Calculated properties

At the DD-PBE0 level, F_O in a-InGaZnO4 (cooling rate 270 K/ps) (at an O site originally bonded to Ga at 1.90 Å, Ga at 2.04 Å, In at 2.12 Å, In at 2.30 Å) (remark: a learned potential made the glass; not checked against measurements; one site in one model) shows an E_CBM - E(+/-) of -0.53 eV.